Compound & Case & Method & Remark & log10(k$_1$/s⁻¹), forward step, T = 200 °C & log10(k$_1$/s⁻¹), forward step, T = 300 °C & log10(k$_1$/s⁻¹), forward step, T = 400 °C \\
\hline
reaction Ru(cymene)(tmm)* → Ru(tmm)* + cymene* on Ru(0001) precovered with 3.8 NH per nm² & 1.59 nm² cell, cymene: p-cymene, tmm: trimethylenemethane & harmonic transition-state theory on optB88-vdW//rev-vdW-DF2 & the same calculation in rev-vdW-DF2 missed its lab check on clean surfaces' barriers; the path may rise further; only an estimate, as no saddle converged; may be too fast, as any rise to the separated fragments isn't counted & 2.2 & 4.3 & 5.7 \\